Computed values

Compound; Case; Method; Remark; Result
Hf-site Nb near the a-HfO2/a-SiO2 interface; a-HfO2 side, 0.2 Å from interface 2, site with 7 O nearest neighbors; r2SCAN; "one site in one model; the same calculation in HSE06 missed its lab check"; (+1/0) charge transition level above the VBM of amorphous HfO2 2.48 eV
Ga on As's site near the interface of HfO2 on GaAs(110); 1.1 Å into the GaAs from interface 1, the upper (110) face of GaAs against HfO2, at a site bonded to 3 Ga + 1 Hf; HSE06; "one site in one model; not converged with the cell's size; this method missed its lab check"; "(-1/-2) charge transition level above the VBM of amorphous HfO2 4.52 eV; CTL (-1/-2) depth below the a-HfO2 CBM 1.03 eV"
an O vacancy near the interface of amorphous HfO2 on amorphous Al2O3; 1.9 Å into the amorphous HfO2 from interface 1, at a site bonded to 3 Hf; TASK; "one site in one model; the defect moves or rebonds away from this site; a lower structure may be missing; the same calculation in HSE06 missed its lab check"; (+2/-2) charge transition level above the VBM of amorphous HfO2 4.25 eV
near-interface V_Mo in a-HfO2/1L MoS2; z = 3.1 Å into the ML MoS2 from interface 2, site with 6 S nearest neighbours; HSE06+D3(BJ); "one site in one model; the carrier is trapped on other atoms nearby; not converged with the cell's size; this method missed its lab check"; "(-1/-2) charge transition level above the VBM of amorphous HfO2 2.37 eV; CTL (-1/-2) depth below the a-HfO2 CBM 3.18 eV"